Task: estimate the harmonic transition-state theory on r2SCAN+rVV10//rev-vdW-DF2 result for the reaction BH2Cl* → BHCl* + H* on Mo(110) (remark: the same calculation in rev-vdW-DF2 missed its lab check on barriers).
Answer: lg(k$_{fwd}$/s⁻¹) at 200 °C 9.4, lg(k$_{fwd}$/s⁻¹) at 300 °C 10.2, lg(k$_{fwd}$/s⁻¹) at 400 °C 10.7, common logarithm of the rate constant of the back reaction in s⁻¹ per site, at 300 °C and unit coverages 8.0 and log10 of the reactive uptake coefficient per gas-surface collision at T = 300 °C 0.0

Q: What does scalar-relativistic r2SCAN give for an isolated neutral Mg–Se atom pair (stationary Se atom bombarded by Mg at the stated lab energy, classical treatment, repulsive wall only, lowest state found) (remark: not checked against measurements)?
A: The S$_{n}$(E = 131 eV) is 148 eV Å², the S$_{n}$(E = 392 eV) is 256 eV Å², the S$_{n}$(E = 1308 eV) is 426 eV Å² and the S$_{n}$(E = 3923 eV) is 583 eV Å².

Task: estimate the transition-state theory on r2SCAN+rVV10 (no better than guessing on published processes) result for the initial uptake of bis(cyclopentadienyl)dimethylhafnium after the inhibitor trimethoxy(propyl)silane (100 Pa; a layer with a one-molecule gap in each cell wherever it stays) on Cu(111) (clean) vs. a-HfO$_{2}$ (6.7 OH nm⁻²) (precursor pressure at the surface 10 Pa) (remark: this method missed its lab check on sticking probabilities; first steps on ideal surfaces, not a film's selectivity; one patch of a glass that a learned potential made; the limits are for a further step that takes 1 s or no time; this approach missed its lab check on selectivity).
Answer: lower bound on log10(r$_{uptake}$ on Cu(111) / r$_{uptake}$ on HfO$_{2}$) at 150 °C 4.2 and upper bound on log10 of the uptake-rate ratio, Cu(111) to HfO$_{2}$, at 150 °C 8.9

Q: What does ωB97X-D3(BJ) give for the gas-phase protolysis Rh(CH2CHCH2)3 + HN(CH3)2 → Rh(CH2CHCH2)2(N(CH3)2) + CH3CHCH2?
A: The ΔS$_{r}$(T = 298 K, P = 1 bar) is 18.0 J/(mol K) and the zero-point energy correction to the reaction enthalpy is -6.2 kJ mol⁻¹.